Calculated properties

According to WC, orthorhombic AsCa2ClMg2Se2 in Imm2 has a calculated bandgap of 1.45 eV. At the PBEsol level, tetragonal AuPd2 in I4/mmm shows a wavenumber of the lowest-lying optical phonon at the Brillouin zone centre (negative if imaginary) of 101.9 cm-1.